Simulation summary

amorphous In-Zn mixed oxide with a molar In-to-Zn ratio of 1:3, Zn atom (neighbours O at 1.85, 1.90 and 1.94 Å; nearest metal Zn at 2.73 Å; 2.59 Å from the defect) at an O vacancy (charge +2; the missing O was bonded to 1 In and 3 Zn; nearest metals Zn at 2.3 Å, In at 2.3 Å, Zn at 2.6 Å, Zn at 2.7 Å and Zn at 2.7 Å) by LAK ΔSCF on r2SCAN geometries (remark: not checked against measurements; a learned potential made the glass; without the cell's charged background, about 0.2 eV higher per unit of positive charge) => core-electron binding energy shift ΔCEBE of Zn 2p from the Zn mean in the defect-free film 0.46 eV